formula; symmetry; case; method; E_vac − E_F [eV]
PdCu₅ (100) surface; Cmmm, #65; 7.3-Å-thick slab; DFT-PBEsol; 4.8
SrRh2SiAs; I4mm; (100) surface, 4.1 Å film; DFT-PBEsol; 3.9